Calculations on a loss peak (mostly the O-H stretch of weakly hydrogen-bonded OH bonded to Si) in the infrared difference spectrum (after less before, reacting groups only, field normal to the surface, 20 cm-1 line width) of the step O-MoCl4* + H2O → O-MoCl3(OH)* + HCl (earlier: MoCl5 binds at O-H and loses Cl as HCl) on α-cristobalite SiO2(101) surface with 4.9 single silanol groups per nm² (in-plane cell area of 1.6 nm²) with r2SCAN+rVV10 (remark: such values missed their lab check in r2SCAN+rVV10; the product may have lower forms) yield a harmonic normal-mode frequency of 3696 cm⁻¹.